Within DFT-r2SCAN, an O atom (bonded to 1 In, 1 Ga and 2 Zn; 3.04 Å from the defect) at interstitial H (charge -1; as H on metal; nearest metals Zn at 1.6 Å, Zn at 1.7 Å, In at 3.2 Å, In at 3.2 Å and Ga at 3.3 Å) in a-InGaZnO4 (remark: such values missed their lab check; a learned potential made the glass; usually not the lowest form at this charge) is found to have a ¹⁷O C_Q of 2.65 MHz and a quadrupolar asymmetry of 0.15.